Computed values

Crystal; Space group; Theory; Result
SrLu2HfO6; R3; HSE06 hybrid DFT; calculated direct band gap 6.11 eV
CsF₂O₂P; Pnma, No. 62; r2SCAN0; "calculated direct band gap 8.50 eV; density 3.41 g/cm³; energy above the convex hull of competing phases 5 meV atom⁻¹"
BePRb; Cmce, No. 64; HSE06 hybrid DFT; calculated direct band gap 1.79 eV
Cl₂Mn₂O; I-4m2, No. 119; r2SCAN+U; calculated direct band gap 2.73 eV
AuO₂Pb; P-1, No. 2; HSE06 hybrid DFT; calculated direct band gap 1.91 eV
MnNa₂Sn; P6/mmm, No. 191; r2SCAN meta-GGA; calculated direct band gap 0.53 eV
LaCrOS2; Pnma; DFT (PBE); calculated direct band gap 1.09 eV
P₄Sr₃; Fdd2, No. 43; HSE06 hybrid DFT; calculated direct band gap 1.69 eV
stannite-type CuGaSe₄Zn₂; -; HSE06 hybrid DFT; calculated direct band gap 1.80 eV
As₂P₄Ru₃; Pnnm, No. 58; HSE06 hybrid DFT; calculated direct band gap 1.66 eV
Li₄Mo₃O₈; Cm, No. 8; r2SCAN meta-GGA; calculated direct band gap 1.34 eV
ordered ZnI₁.₅Br₀.₅; C2, No. 5; HSE06 hybrid DFT; calculated direct band gap 4.02 eV